Computed values

rev-vdW-DF2 predicts that dissociation of adsorbed SiH3Br into SiH2Br* and H* on Si-terminated t-MoSi2(112) (tetragonal) has a Si-H distance in the transition state (breaking bond) of 1.74 Å, a magnitude of the transition state's imaginary frequency (rigid slab) of 66 cm-1, a net Bader charge on the adsorbate in the transition state of -0.36 e and a zero-point correction to the forward barrier of -0.05 eV.
rev-vdW-DF2 predicts that the decomposition of the SiH adsorbate to H and Si adatoms on molybdenum (110) has a Si-H distance in the transition state (breaking bond) of 2.07 Å, a magnitude of the transition state's imaginary frequency (rigid slab) of 473 cm-1, a net Bader charge on the adsorbate in the transition state of -0.45 e and a zero-point correction to the forward barrier of -0.07 eV.
rev-vdW-DF2 predicts that the reaction SiH2OC(CH3)(CHC(CH3)(O))* → SiHOC(CH3)(CHC(CH3)(O))* + H* on Co/Si-terminated CoSi2(110) has a Si-H distance in the transition state (breaking bond) of 2.38 Å, a magnitude of the transition state's imaginary frequency (rigid slab) of 381 cm-1, a net Bader charge on the adsorbate in the transition state of -1.80 e and a zero-point correction to the forward barrier of -0.06 eV.
rev-vdW-DF2 predicts that SiHCl* → SiCl* + H* on Cu(111) has a Si-H distance in the transition state (breaking bond) of 1.96 Å, a magnitude of the transition state's imaginary frequency (rigid slab) of 444 cm-1, a net Bader charge on the adsorbate in the transition state of 0.04 e and a zero-point correction to the forward barrier of -0.08 eV.
rev-vdW-DF2 predicts that H elimination from cyclo[CH(SiH2)CHCHCHCH]* to give cyclo[CH(SiH)CHCHCHCH]* + H* on the Si-terminated (011) face of PtSi (b < a < c) (remark: the barrier may be too low, as DFT didn't follow the whole path) has a Si-H distance in the transition state (breaking bond) of 2.31 Å, a magnitude of the transition state's imaginary frequency (rigid slab) of 299 cm-1, a net Bader charge on the adsorbate in the transition state of -0.99 e and a zero-point correction to the forward barrier of -0.10 eV.
rev-vdW-DF2 gives the reaction SiH2OCH(CH2N(CH3)2)(CH3)* → SiHOCH(CH2N(CH3)2)(CH3)* + H* on Ni/Si-terminated NiSi(111) (remark: the barrier may be too low, as DFT didn't follow the whole path) a Si-H distance in the transition state (breaking bond) of 2.17 Å, a magnitude of the transition state's imaginary frequency (rigid slab) of 495 cm-1, a net Bader charge on the adsorbate in the transition state of -0.06 e and a zero-point correction to the forward barrier of -0.08 eV.
rev-vdW-DF2 gives the reaction Si3H8* + F* → SiH3SiH2SiH2* + HF* on Si-terminated C54-TiSi2(111) a Si-H distance in the transition state (breaking bond) of 1.93 Å, a H-F distance in the transition state (forming bond) of 1.17 Å, a magnitude of the transition state's imaginary frequency (rigid slab) of 858 cm-1, a net Bader charge on the adsorbate in the transition state of -0.74 e and a zero-point correction to the forward barrier of -0.06 eV.
rev-vdW-DF2 predicts that SiHCH3* → SiCH3* + H* on Co(0001) has a Si-H distance in the transition state (breaking bond) of 1.97 Å, a magnitude of the transition state's imaginary frequency (rigid slab) of 207 cm-1, a net Bader charge on the adsorbate in the transition state of 0.35 e and a zero-point correction to the forward barrier of -0.02 eV.